Relaxed structures from a DFT study of interstitial N at the Si core of the basal 30° Shockley partial in SiC (P63mc)

They can include metastable forms and reference structures, such as a clean host or a free molecule. Learned potentials proposed many of the starting structures, and made any amorphous part.

The defect in the dipole's cell (C448NSi448, charge -1), relaxed in r2SCAN:
897
Lattice="19.1785 -20.1684 -0.681 18.2296 20.1684 0.7312 0 0 12.3107" pbc="T T T"
C 20.705 -0.309 0.029
Si 11.867 0.264 0.049
Si 17.141 0.311 0.04
Si 20.818 -2.196 0.145
C 15.391 -0.331 0.093
C 17.278 -17.956 0.175
Si 20.834 -17.333 0.185
C 20.887 -15.442 0.242
C 20.897 -5.351 0.248
Si 19.106 -4.727 0.234
C 19.051 -2.833 0.166
C 24.453 -2.784 0.193
Si 15.49 -2.22 0.198
Si 26.248 -2.111 0.214
C 15.557 -15.432 0.276
Si 19.112 -14.809 0.252
C 19.141 -12.913 0.287
C 24.501 -12.927 0.311
Si 15.584 -12.29 0.323
Si 20.924 -12.289 0.288
C 15.593 -10.404 0.325
C 20.932 -10.397 0.302
Si 17.368 -9.772 0.302
Si 22.714 -9.761 0.323
C 17.362 -7.879 0.286
C 22.706 -7.86 0.319
Si 15.582 -7.262 0.301
Si 20.919 -7.242 0.286
C 15.562 -5.376 0.275
Si 13.781 -4.757 0.314
Si 24.483 -4.685 0.282
C 13.741 -2.863 0.279
Si 10.249 -2.319 0.338
C 13.807 -12.905 0.365
C 10.256 -10.392 0.432
C 26.287 -10.405 0.382
Si 12.035 -9.777 0.378
Si 28.07 -9.771 0.447
C 12.033 -7.893 0.358
Si 10.253 -7.287 0.42
Si 26.287 -7.209 0.39
C 10.249 -5.414 0.423
C 26.285 -5.298 0.359
C 28.066 -7.863 0.47
Si 8.479 -4.785 0.496
Si 29.898 -4.709 0.534
C 8.486 -2.906 0.534
C 31.678 -5.36 0.585
C 29.951 -2.82 0.59
Si 4.998 -2.221 0.646
Si 8.666 0.247 0.59
C 3.221 -2.844 0.659
Si 31.763 -2.193 0.673
C 5.075 -0.327 0.744
C 31.897 -0.299 0.816
Si 3.326 0.313 0.769
Si 35.446 0.321 0.811
Si 30.139 0.346 0.876
C 3.425 2.203 0.866
Si 7.049 2.787 0.934
Si 33.745 2.847 0.943
C 8.846 2.114 0.987
C 30.221 2.236 1.021
C 7.089 4.685 0.992
Si 5.302 5.339 0.96
Si 7.11 7.86 1.038
Si 10.697 5.296 1.121
Si 32.019 5.371 1.067
C 10.689 7.209 1.122
Si 28.48 2.896 1.176
C 28.486 4.784 1.184
C 26.71 7.29 1.241
Si 12.471 7.851 1.204
Si 28.487 7.9 1.181
C 12.465 9.75 1.212
Si 24.926 10.398 1.232
C 24.928 12.281 1.225
Si 12.474 12.918 1.241
C 25.005 2.266 1.333
C 12.495 4.682 1.259
C 23.182 4.755 1.333
Si 16.075 5.349 1.33
Si 26.715 5.404 1.256
C 16.051 7.244 1.284
C 21.383 7.266 1.314
Si 17.827 7.875 1.306
Si 23.155 7.895 1.291
C 17.817 9.764 1.292
C 23.149 9.777 1.269
Si 14.249 10.387 1.259
Si 19.596 10.399 1.293
C 14.256 12.286 1.276
C 19.605 12.292 1.298
Si 17.829 12.914 1.304
Si 23.159 12.909 1.27
C 17.857 14.803 1.332
C 23.175 14.793 1.299
Si 16.086 15.436 1.327
Si 21.411 15.432 1.333
C 14.337 2.189 1.427
C 19.7 2.217 1.439
Si 12.522 2.785 1.356
Si 17.915 2.837 1.434
Si 23.23 2.866 1.386
C 17.862 4.726 1.363
Si 21.405 5.373 1.351
C 16.144 17.329 1.382
Si 17.929 17.963 1.403
C 23.384 -0.284 1.536
Si 19.804 0.321 1.548
Si 25.147 0.379 1.461
C 18.023 19.858 1.477
C 18.055 -0.321 1.583
Si 14.449 0.298 1.605
C 19.933 -17.959 1.711
Si 18.167 -17.33 1.728
C 16.392 -2.846 1.736
C 21.738 -2.815 1.702
Si 18.15 -2.209 1.692
Si 23.518 -2.169 1.698
C 12.66 -0.353 1.697
C 18.216 -15.44 1.786
Si 16.445 -14.808 1.819
Si 21.791 -14.815 1.791
C 21.819 -12.915 1.825
Si 18.251 -12.29 1.832
Si 23.605 -12.292 1.848
C 18.26 -10.401 1.839
Si 20.038 -9.767 1.838
C 14.694 -7.882 1.848
C 20.03 -7.871 1.826
Si 18.248 -7.252 1.818
C 18.225 -5.364 1.784
C 23.585 -5.33 1.821
Si 16.441 -4.739 1.796
Si 21.787 -4.712 1.779
C 27.21 -2.724 1.831
Si 12.827 -2.235 1.81
C 16.472 -12.913 1.853
Si 12.922 -12.28 1.916
C 12.927 -10.4 1.908
C 23.61 -10.395 1.867
Si 14.701 -9.774 1.867
Si 25.394 -9.758 1.912
C 25.389 -7.846 1.919
Si 12.913 -7.268 1.885
Si 23.6 -7.225 1.861
C 12.894 -5.38 1.869
Si 11.114 -4.759 1.945
Si 27.194 -4.653 1.907
Si 9.364 -9.777 1.979
C 9.362 -7.899 1.964
Si 7.589 -7.277 2.023
Si 28.964 -7.232 2.025
C 7.598 -5.4 2.045
C 28.974 -5.337 2.037
C 11.066 -2.833 1.952
Si 5.839 -4.75 2.103
Si 32.589 -4.731 2.144
Si 7.665 -2.259 2.116
Si 29.055 -2.16 2.116
C 5.877 -2.856 2.16
C 32.655 -2.84 2.2
Si 2.349 -2.208 2.209
Si 34.447 -2.203 2.245
C 7.827 -0.367 2.193
C 2.424 -0.313 2.287
C 34.57 -0.31 2.33
Si 0.671 0.318 2.306
Si 6.025 0.287 2.273
Si 32.826 0.328 2.344
C 29.244 -0.285 2.353
C 6.125 2.175 2.44
Si 4.343 2.82 2.423
C 32.863 2.22 2.476
C 4.394 4.713 2.482
Si 9.78 2.727 2.618
Si 31.105 2.862 2.555
C 9.79 4.644 2.624
C 31.131 4.751 2.612
Si 7.999 5.309 2.556
C 8.007 7.221 2.582
C 27.604 2.304 2.735
Si 29.369 5.406 2.701
C 29.376 7.29 2.707
Si 9.791 7.848 2.65
C 9.786 9.752 2.676
Si 11.57 10.389 2.742
C 25.828 4.785 2.816
Si 13.394 5.328 2.8
C 13.374 7.229 2.759
C 24.042 7.283 2.829
Si 15.153 7.864 2.81
Si 20.491 7.886 2.849
Si 25.819 7.9 2.784
C 15.144 9.756 2.804
C 20.484 9.772 2.831
C 25.814 9.777 2.762
Si 16.926 10.393 2.828
Si 22.261 10.404 2.811
C 11.571 12.293 2.765
C 16.935 12.288 2.838
C 22.267 12.293 2.811
Si 15.156 12.911 2.825
Si 20.496 12.916 2.837
C 11.605 2.135 2.897
C 22.351 2.234 2.941
Si 25.853 2.905 2.852
C 15.188 4.712 2.87
C 20.522 4.738 2.9
Si 18.743 5.361 2.894
Si 24.055 5.394 2.858
C 18.718 7.256 2.852
C 15.186 14.801 2.852
C 20.518 14.802 2.866
Si 18.75 15.436 2.881
C 18.798 17.33 2.936
C 26.009 -0.251 3.034
C 17.033 2.206 2.982
Si 15.237 2.823 2.954
Si 20.574 2.848 2.961
C 15.4 -0.335 3.136
C 20.703 -0.308 3.099
Si 17.146 0.31 3.095
Si 22.459 0.338 3.055
Si 27.712 0.469 3.079
C 19.051 -2.832 3.244
Si 20.819 -2.195 3.22
C 17.274 -17.958 3.258
Si 20.836 -17.333 3.263
C 20.888 -15.442 3.32
Si 19.112 -14.81 3.33
C 15.562 -5.376 3.349
C 20.897 -5.351 3.324
Si 19.106 -4.727 3.311
C 13.741 -2.868 3.335
C 24.447 -2.79 3.274
Si 15.49 -2.223 3.262
Si 26.238 -2.119 3.307
Si 11.791 0.254 3.297
C 15.554 -15.436 3.357
C 13.806 -12.904 3.443
C 19.141 -12.913 3.365
C 24.499 -12.923 3.388
Si 15.583 -12.29 3.4
Si 20.925 -12.289 3.365
C 15.592 -10.404 3.4
C 20.932 -10.397 3.379
Si 17.368 -9.773 3.379
Si 22.714 -9.761 3.4
C 12.033 -7.893 3.435
C 17.362 -7.879 3.362
C 22.707 -7.86 3.396
Si 15.582 -7.262 3.377
Si 20.919 -7.242 3.363
C 26.284 -5.298 3.439
Si 13.783 -4.759 3.386
Si 24.48 -4.686 3.361
C 10.256 -10.39 3.508
C 26.287 -10.404 3.46
Si 12.036 -9.777 3.454
Si 28.07 -9.769 3.525
C 28.067 -7.86 3.549
Si 10.253 -7.288 3.487
Si 26.287 -7.208 3.469
C 10.248 -5.416 3.493
Si 8.476 -4.791 3.585
Si 29.904 -4.725 3.598
C 8.474 -2.917 3.645
C 29.965 -2.851 3.637
Si 10.229 -2.317 3.598
C 31.683 -5.366 3.662
C 3.222 -2.844 3.731
Si 5 -2.221 3.716
Si 31.775 -2.204 3.738
C 5.085 -0.326 3.788
C 31.977 -0.315 3.847
Si 3.331 0.312 3.828
Si 8.593 0.262 3.84
Si 30.273 0.336 3.877
Si 35.426 0.319 3.903
C 3.429 2.202 3.941
Si 7.035 2.803 4.019
Si 33.74 2.841 4.028
Si 5.298 5.344 4.038
C 8.811 2.138 4.084
C 30.22 2.231 4.095
C 7.081 4.695 4.072
Si 32.015 5.371 4.148
Si 7.11 7.861 4.115
C 10.217 -0.507 4.16
Si 10.698 5.296 4.195
C 10.689 7.21 4.198
Si 28.465 2.925 4.254
C 12.501 4.687 4.33
C 28.49 4.806 4.253
Si 26.709 5.413 4.336
C 26.708 7.297 4.318
Si 12.472 7.851 4.282
Si 28.487 7.902 4.256
C 12.465 9.749 4.291
C 23.147 9.782 4.344
Si 14.25 10.386 4.337
Si 24.926 10.401 4.307
C 24.929 12.283 4.301
Si 12.477 12.915 4.319
Si 23.159 12.91 4.345
C 24.972 2.271 4.414
Si 12.536 2.795 4.427
C 17.86 4.725 4.441
C 23.17 4.763 4.411
Si 16.074 5.347 4.408
Si 21.397 5.377 4.426
C 16.05 7.244 4.362
C 21.378 7.27 4.391
Si 17.826 7.876 4.384
Si 23.148 7.903 4.366
C 17.817 9.765 4.37
Si 19.596 10.4 4.371
C 14.258 12.284 4.354
C 19.604 12.293 4.376
Si 17.828 12.915 4.383
C 17.855 14.804 4.411
C 23.175 14.793 4.372
Si 16.082 15.437 4.408
Si 21.411 15.432 4.408
C 14.355 2.19 4.498
C 19.698 2.217 4.516
Si 17.912 2.835 4.512
Si 23.21 2.872 4.462
C 16.137 17.332 4.466
Si 17.924 17.964 4.486
C 23.337 -0.29 4.612
Si 19.794 0.321 4.621
Si 25.077 0.376 4.563
C 18.01 19.858 4.566
C 18.037 -0.32 4.66
N 28.125 0.149 4.711
Si 14.535 0.297 4.667
C 19.936 -17.96 4.788
Si 18.167 -17.331 4.806
C 16.381 -2.843 4.814
C 21.73 -2.819 4.779
Si 18.142 -2.209 4.769
Si 23.505 -2.172 4.776
C 12.846 -0.367 4.753
C 18.217 -15.439 4.864
Si 16.444 -14.807 4.896
Si 21.788 -14.81 4.87
C 16.471 -12.912 4.93
C 21.817 -12.913 4.903
Si 18.25 -12.29 4.909
Si 23.605 -12.292 4.926
C 18.259 -10.401 4.916
C 23.61 -10.396 4.945
Si 14.706 -9.778 4.945
Si 20.038 -9.767 4.915
C 14.705 -7.894 4.926
C 20.03 -7.871 4.903
Si 18.246 -7.252 4.895
Si 23.599 -7.226 4.939
C 12.928 -5.419 4.946
C 18.222 -5.364 4.861
C 23.583 -5.332 4.899
Si 16.436 -4.738 4.873
Si 21.785 -4.714 4.857
C 27.211 -2.721 4.919
Si 12.873 -2.262 4.883
Si 12.922 -12.277 4.993
C 12.928 -10.396 4.986
Si 25.394 -9.758 4.99
C 9.365 -7.889 5.042
C 25.388 -7.847 4.997
Si 12.93 -7.287 4.962
Si 11.154 -4.838 5.019
Si 27.189 -4.65 4.991
C 11.167 -3.009 5.021
Si 9.365 -9.771 5.056
Si 7.588 -7.278 5.102
Si 28.966 -7.226 5.106
C 7.59 -5.404 5.125
C 28.978 -5.324 5.119
Si 5.829 -4.756 5.182
Si 32.581 -4.725 5.227
C 5.844 -2.869 5.24
Si 7.602 -2.251 5.197
Si 29.09 -2.231 5.176
C 32.634 -2.83 5.29
Si 2.356 -2.208 5.287
Si 34.43 -2.2 5.331
C 7.615 -0.358 5.294
C 29.39 -0.4 5.28
C 2.442 -0.313 5.363
C 34.524 -0.307 5.43
Si 0.678 0.317 5.383
Si 5.929 0.303 5.364
Si 32.754 0.323 5.462
C 6.101 2.189 5.521
Si 4.333 2.832 5.504
C 32.846 2.216 5.561
Si 31.087 2.854 5.638
C 4.388 4.721 5.561
Si 8.001 5.31 5.633
Si 9.799 2.74 5.686
C 9.796 4.652 5.7
C 31.124 4.751 5.691
C 8.007 7.221 5.66
Si 9.792 7.848 5.728
C 27.52 2.52 5.809
Si 29.366 5.416 5.778
C 13.373 7.226 5.838
C 29.376 7.298 5.785
C 9.787 9.752 5.754
C 25.814 9.784 5.839
Si 11.569 10.39 5.82
C 11.571 12.295 5.844
C 10.244 -0.516 5.9
Si 25.789 2.981 5.921
C 25.786 4.844 5.895
Si 13.392 5.324 5.881
Si 24.029 5.425 5.935
C 18.717 7.257 5.93
C 24.028 7.304 5.906
Si 15.153 7.863 5.889
Si 20.49 7.887 5.927
Si 25.813 7.907 5.861
C 15.144 9.755 5.883
C 20.484 9.774 5.909
Si 16.925 10.393 5.906
Si 22.261 10.406 5.889
C 16.933 12.289 5.917
C 22.269 12.295 5.889
Si 15.154 12.914 5.903
Si 20.496 12.916 5.915
C 15.18 14.805 5.931
C 20.52 14.803 5.944
C 11.636 2.153 5.957
C 22.344 2.235 6.024
Si 15.234 2.822 6.035
Si 20.57 2.85 6.041
C 15.187 4.712 5.951
C 20.52 4.74 5.979
Si 18.741 5.362 5.972
Si 18.751 15.437 5.959
C 18.802 17.331 6.014
Si 22.433 0.338 6.135
C 17.032 2.206 6.064
C 15.393 -0.331 6.247
C 20.687 -0.311 6.176
C 25.879 -0.234 6.155
Si 11.868 0.264 6.204
Si 17.144 0.311 6.193
Si 27.487 0.709 6.201
C 17.27 -17.956 6.334
Si 20.834 -17.332 6.342
C 19.046 -2.834 6.319
Si 20.812 -2.198 6.296
C 15.552 -15.434 6.434
C 20.888 -15.441 6.398
Si 19.112 -14.809 6.408
C 19.141 -12.913 6.442
Si 20.924 -12.289 6.443
C 17.362 -7.879 6.441
Si 20.918 -7.243 6.44
C 15.562 -5.375 6.429
C 20.895 -5.353 6.401
Si 19.104 -4.729 6.388
Si 24.477 -4.685 6.438
C 13.741 -2.863 6.433
C 24.438 -2.787 6.352
Si 15.491 -2.22 6.352
Si 26.226 -2.092 6.381
C 13.805 -12.903 6.521
C 24.501 -12.926 6.466
Si 15.583 -12.289 6.479
C 15.593 -10.403 6.48
C 20.932 -10.397 6.457
C 26.287 -10.404 6.538
Si 12.036 -9.774 6.533
Si 17.369 -9.772 6.457
Si 22.713 -9.761 6.478
C 12.033 -7.891 6.513
C 22.706 -7.861 6.473
Si 15.583 -7.261 6.455
Si 26.285 -7.209 6.547
C 26.28 -5.302 6.517
Si 13.782 -4.757 6.469
Si 10.249 -2.319 6.493
C 10.256 -10.386 6.586
Si 28.07 -9.769 6.602
C 28.066 -7.859 6.627
Si 10.253 -7.286 6.575
C 10.249 -5.413 6.578
C 31.676 -5.36 6.742
Si 8.479 -4.785 6.651
Si 29.898 -4.709 6.699
C 8.486 -2.906 6.69
Si 8.667 0.247 6.746
C 3.221 -2.844 6.815
C 29.942 -2.825 6.763
Si 4.999 -2.221 6.802
Si 31.736 -2.173 6.832
C 5.075 -0.327 6.9
Si 3.326 0.313 6.926
C 31.791 -0.282 6.962
Si 35.421 0.32 6.975
Si 29.918 0.375 7.012
C 3.426 2.203 7.022
C 8.847 2.114 7.143
Si 7.05 2.788 7.089
Si 33.733 2.842 7.102
C 7.089 4.685 7.148
Si 5.302 5.339 7.115
C 30.168 2.264 7.167
Si 32.013 5.371 7.223
Si 7.111 7.861 7.193
Si 28.445 2.977 7.314
C 28.481 4.847 7.342
Si 10.697 5.296 7.276
C 10.689 7.21 7.277
Si 28.486 7.908 7.334
C 12.496 4.682 7.414
Si 26.701 5.434 7.409
C 16.05 7.245 7.44
C 26.703 7.312 7.396
Si 12.472 7.851 7.36
Si 23.147 7.906 7.447
C 12.465 9.75 7.368
C 17.817 9.765 7.448
C 23.146 9.784 7.426
Si 14.249 10.388 7.414
Si 19.596 10.4 7.449
Si 24.925 10.402 7.387
C 14.255 12.286 7.432
C 24.928 12.283 7.38
Si 12.474 12.919 7.397
Si 23.158 12.91 7.426
C 24.963 2.275 7.501
Si 12.523 2.785 7.511
Si 23.203 2.877 7.547
C 17.861 4.727 7.52
C 23.165 4.766 7.491
Si 16.075 5.349 7.486
Si 21.394 5.379 7.508
C 21.376 7.271 7.47
Si 17.826 7.876 7.462
C 19.604 12.293 7.454
Si 17.828 12.915 7.46
C 17.854 14.804 7.488
C 23.175 14.793 7.454
Si 16.082 15.438 7.484
Si 21.41 15.432 7.488
C 16.136 17.332 7.541
Si 25.01 0.369 7.645
C 14.339 2.189 7.582
C 19.699 2.217 7.597
Si 17.914 2.837 7.591
Si 17.922 17.964 7.561
C 18.006 19.859 7.638
C 18.052 -0.322 7.739
C 23.289 -0.292 7.709
Si 19.799 0.321 7.704
Si 18.148 -2.21 7.848
Si 14.451 0.298 7.76
C 19.932 -17.958 7.865
Si 18.164 -17.329 7.881
C 18.215 -15.438 7.941
Si 21.792 -14.814 7.946
C 18.224 -5.365 7.939
Si 21.78 -4.716 7.934
C 16.391 -2.847 7.892
C 21.721 -2.823 7.857
Si 23.491 -2.174 7.853
C 12.662 -0.352 7.852
Si 16.443 -14.807 7.972
C 16.471 -12.913 8.007
C 21.819 -12.915 7.98
Si 18.25 -12.29 7.987
Si 23.605 -12.292 8.003
C 18.26 -10.401 7.994
C 23.609 -10.396 8.023
Si 14.703 -9.771 8.023
Si 20.038 -9.767 7.993
C 14.695 -7.88 8.004
C 20.03 -7.871 7.981
Si 12.913 -7.267 8.041
Si 18.248 -7.253 7.973
Si 23.598 -7.228 8.016
C 12.894 -5.379 8.025
C 23.58 -5.334 7.976
Si 16.441 -4.74 7.951
C 27.198 -2.724 7.985
Si 12.828 -2.235 7.965
Si 12.924 -12.273 8.071
C 12.929 -10.394 8.063
Si 9.364 -9.775 8.135
Si 25.393 -9.758 8.067
C 9.362 -7.897 8.12
C 25.387 -7.848 8.075
Si 11.114 -4.759 8.1
Si 27.188 -4.651 8.061
C 11.066 -2.832 8.107
Si 7.589 -7.276 8.179
Si 28.964 -7.227 8.185
C 7.598 -5.4 8.201
C 28.972 -5.329 8.202
Si 5.839 -4.75 8.259
Si 32.583 -4.722 8.301
C 5.877 -2.856 8.315
Si 7.665 -2.259 8.271
Si 29.037 -2.153 8.299
C 7.828 -0.367 8.349
C 32.637 -2.827 8.36
Si 2.348 -2.208 8.364
Si 34.43 -2.198 8.403
C 2.422 -0.313 8.441
Si 6.026 0.287 8.428
C 34.514 -0.304 8.491
Si 0.667 0.319 8.459
Si 32.738 0.326 8.502
C 29.216 -0.302 8.644
C 6.126 2.175 8.595
C 32.836 2.219 8.63
Si 4.344 2.821 8.578
C 4.394 4.714 8.637
Si 31.077 2.858 8.699
Si 8 5.309 8.711
C 8.007 7.221 8.737
Si 9.78 2.727 8.774
C 9.79 4.644 8.779
C 31.122 4.754 8.768
Si 9.791 7.849 8.806
C 9.786 9.753 8.832
C 27.587 2.398 8.875
Si 29.371 5.434 8.854
C 13.374 7.229 8.915
C 29.379 7.31 8.866
Si 25.815 7.908 8.94
C 25.813 9.783 8.92
Si 11.569 10.39 8.897
C 11.57 12.295 8.922
Si 25.831 2.934 8.997
C 15.188 4.712 9.026
C 25.816 4.808 8.968
Si 13.394 5.328 8.956
Si 24.047 5.405 9.011
C 18.717 7.256 9.009
C 24.037 7.291 8.982
Si 15.153 7.865 8.966
Si 20.491 7.887 9.007
C 15.144 9.757 8.96
C 20.484 9.773 8.988
Si 16.925 10.394 8.983
Si 22.261 10.405 8.969
C 16.933 12.29 8.994
C 22.267 12.293 8.968
Si 15.153 12.915 8.98
Si 20.495 12.916 8.993
C 15.181 14.805 9.008
C 20.518 14.802 9.021
Si 18.75 15.436 9.036
C 25.933 -0.278 9.144
Si 27.608 0.55 9.116
C 11.605 2.135 9.053
C 17.033 2.206 9.139
C 22.343 2.234 9.11
Si 15.237 2.823 9.11
Si 20.569 2.85 9.124
C 20.52 4.739 9.06
Si 18.741 5.362 9.052
C 18.797 17.33 9.09
Si 22.427 0.338 9.229
C 15.401 -0.335 9.292
C 20.684 -0.311 9.269
Si 17.147 0.31 9.253
C 17.268 -17.956 9.408
Si 20.836 -17.332 9.416
C 19.046 -2.834 9.402
C 24.427 -2.798 9.427
Si 15.491 -2.223 9.418
Si 20.811 -2.199 9.379
Si 26.207 -2.126 9.438
C 15.551 -15.435 9.51
C 20.889 -15.441 9.474
Si 19.113 -14.809 9.484
C 19.141 -12.912 9.52
C 24.499 -12.923 9.544
Si 20.925 -12.289 9.521
C 20.932 -10.397 9.534
Si 17.369 -9.772 9.534
C 17.362 -7.879 9.518
Si 15.583 -7.262 9.533
Si 20.918 -7.243 9.519
C 15.563 -5.376 9.505
C 20.895 -5.353 9.481
Si 13.783 -4.759 9.542
Si 19.104 -4.729 9.468
Si 24.473 -4.692 9.515
C 13.741 -2.868 9.491
Si 11.791 0.254 9.452
C 13.806 -12.903 9.599
Si 15.583 -12.289 9.555
C 15.593 -10.403 9.555
C 26.287 -10.405 9.615
Si 12.036 -9.775 9.61
Si 22.714 -9.761 9.556
C 12.033 -7.892 9.591
C 22.706 -7.861 9.552
Si 10.253 -7.288 9.643
Si 26.285 -7.209 9.624
C 10.248 -5.416 9.649
C 26.28 -5.299 9.593
C 10.256 -10.388 9.667
Si 28.07 -9.769 9.68
C 28.065 -7.86 9.705
Si 8.476 -4.791 9.74
C 31.678 -5.358 9.818
Si 29.898 -4.707 9.77
C 8.474 -2.917 9.8
C 29.95 -2.822 9.829
Si 10.229 -2.317 9.754
C 3.223 -2.844 9.885
Si 5.001 -2.221 9.87
Si 31.759 -2.193 9.906
C 5.085 -0.326 9.942
Si 3.332 0.313 9.981
Si 8.594 0.262 9.995
Si 35.417 0.321 10.046
C 31.903 -0.302 10.051
Si 30.162 0.327 10.131
C 3.429 2.203 10.096
C 8.811 2.138 10.239
Si 7.035 2.803 10.174
Si 33.732 2.842 10.174
C 7.081 4.695 10.227
Si 5.298 5.344 10.193
C 10.217 -0.507 10.316
C 30.205 2.236 10.251
Si 32.014 5.372 10.298
Si 7.11 7.861 10.271
Si 28.48 2.966 10.388
C 28.492 4.83 10.408
Si 10.698 5.296 10.35
C 10.689 7.21 10.353
Si 12.472 7.851 10.437
Si 28.488 7.905 10.415
C 12.465 9.75 10.446
C 12.501 4.687 10.485
Si 26.711 5.42 10.485
C 16.05 7.244 10.518
C 21.382 7.267 10.548
C 26.708 7.301 10.473
Si 17.826 7.876 10.54
Si 23.153 7.898 10.524
C 17.817 9.765 10.526
C 23.148 9.779 10.503
Si 14.249 10.388 10.492
Si 19.596 10.4 10.527
Si 24.926 10.401 10.465
C 14.255 12.287 10.509
C 19.604 12.293 10.532
C 24.929 12.283 10.458
Si 12.474 12.92 10.474
Si 17.828 12.915 10.538
Si 23.159 12.91 10.502
C 23.175 14.793 10.527
C 24.995 2.256 10.57
Si 12.536 2.795 10.582
Si 23.223 2.866 10.623
C 17.86 4.725 10.598
C 23.179 4.756 10.567
Si 16.074 5.347 10.565
Si 21.403 5.374 10.585
C 17.855 14.804 10.566
Si 16.082 15.439 10.561
Si 21.411 15.432 10.563
C 16.136 17.334 10.616
Si 17.923 17.965 10.638
Si 25.086 0.356 10.697
C 14.354 2.19 10.654
C 19.696 2.216 10.677
Si 17.911 2.835 10.67
C 18.003 19.86 10.714
C 18.035 -0.32 10.822
C 23.345 -0.293 10.78
Si 14.535 0.297 10.823
Si 19.791 0.321 10.788
C 19.936 -17.959 10.94
C 21.73 -2.821 10.937
Si 18.142 -2.209 10.927
Si 23.504 -2.176 10.934
C 12.846 -0.368 10.909
Si 18.168 -17.329 10.956
C 18.217 -15.439 11.017
Si 16.445 -14.806 11.048
Si 21.788 -14.811 11.025
C 18.221 -5.364 11.018
Si 16.436 -4.738 11.03
Si 21.784 -4.715 11.013
C 16.381 -2.843 10.971
Si 12.873 -2.262 11.039
C 16.471 -12.911 11.084
C 21.817 -12.913 11.058
Si 12.922 -12.279 11.15
Si 18.251 -12.29 11.064
Si 23.605 -12.293 11.081
C 12.927 -10.398 11.141
C 18.259 -10.401 11.072
C 23.609 -10.396 11.101
Si 14.706 -9.779 11.1
Si 20.038 -9.767 11.071
Si 25.393 -9.758 11.145
C 14.705 -7.894 11.081
C 20.029 -7.871 11.06
Si 12.93 -7.288 11.118
Si 18.246 -7.252 11.052
Si 23.598 -7.227 11.095
C 12.927 -5.419 11.102
C 23.582 -5.333 11.057
Si 27.193 -4.651 11.137
C 27.21 -2.72 11.054
Si 9.365 -9.772 11.213
C 9.364 -7.89 11.198
C 25.388 -7.847 11.153
Si 11.154 -4.839 11.175
C 11.167 -3.009 11.177
Si 7.588 -7.278 11.259
Si 28.965 -7.228 11.261
C 7.59 -5.405 11.281
C 28.975 -5.328 11.276
Si 5.829 -4.755 11.337
Si 32.585 -4.726 11.38
C 5.844 -2.869 11.395
C 32.644 -2.833 11.44
Si 7.602 -2.251 11.353
Si 2.357 -2.208 11.44
Si 29.063 -2.16 11.361
C 7.615 -0.358 11.449
Si 34.439 -2.202 11.482
C 2.444 -0.313 11.514
Si 0.681 0.318 11.532
Si 5.929 0.303 11.519
Si 27.648 0.546 11.539
C 34.541 -0.308 11.578
Si 32.785 0.327 11.603
C 29.292 -0.299 11.665
C 6.101 2.189 11.676
C 32.853 2.219 11.712
Si 4.333 2.832 11.658
C 4.388 4.721 11.716
Si 9.798 2.74 11.841
Si 31.096 2.859 11.786
C 31.128 4.75 11.846
Si 8.001 5.31 11.788
C 8.007 7.221 11.815
C 9.795 4.652 11.856
Si 29.369 5.408 11.939
C 29.376 7.291 11.946
Si 9.792 7.847 11.883
C 9.787 9.751 11.909
C 27.626 2.361 11.953
C 25.829 4.79 12.044
Si 13.391 5.324 12.036
C 13.372 7.227 11.993
Si 15.152 7.864 12.044
Si 25.82 7.901 12.019
C 15.143 9.756 12.037
C 25.815 9.779 11.997
Si 11.569 10.39 11.975
Si 22.262 10.403 12.046
C 11.57 12.295 11.998
C 22.269 12.293 12.045
C 10.243 -0.516 12.055
C 11.636 2.153 12.112
Si 25.861 2.914 12.076
C 15.186 4.712 12.106
C 20.525 4.737 12.135
Si 18.745 5.36 12.128
Si 24.057 5.395 12.089
C 18.72 7.255 12.085
C 24.043 7.283 12.061
Si 20.493 7.885 12.084
C 20.485 9.771 12.065
Si 16.925 10.393 12.061
C 16.933 12.289 12.072
Si 15.154 12.913 12.058
Si 20.497 12.916 12.071
C 15.183 14.804 12.085
C 20.52 14.803 12.098
Si 18.752 15.437 12.113
C 26.071 -0.243 12.249
C 17.03 2.206 12.221
C 22.356 2.232 12.182
Si 15.233 2.822 12.191
Si 20.577 2.847 12.198
C 18.803 17.331 12.166
Si 22.459 0.337 12.302
